{"formula": "wurtzite ZnTe", "sg": "#186", "xc": "HSE06, on the structure from r2SCAN+rVV10, of the electrons alone, at long wavelengths", "n_HSE06": 2.682, "birefringence Δn calculated with HSE06": 0.030, "experimental value": "ZnTe (zincblende, F-43m): refractive index 2.8 (at 1030 nm)"}
{"formula": "Fe4Si", "sg": "#87", "xc": "r2SCAN", "net magnetization [μB per atom]": 2.01}
{"formula": "InGa2P3", "sg": "#44", "xc": "r2SCAN+rVV10", "net magnetization [μB per atom]": 0.00}
{"formula": "Sc2Os5B4", "sg": "Pbam", "xc": "r2SCAN", "crystal density [g cm⁻³]": 13.90, "cohesive energy (E_coh) [eV atom⁻¹]": 7.20, "Fermi-level density of states [per eV per atom]": 0.15}